According to TPSS, VZrCN [R3m] (-0.5% uniaxial strain along [0001]) has an average volume per atom of 11 Å^3/atom.

According to GGA-PBEsol, Cs2Rb2Mg4Sb3As [I4mm] has an average volume per atom of 33 Å^3/atom.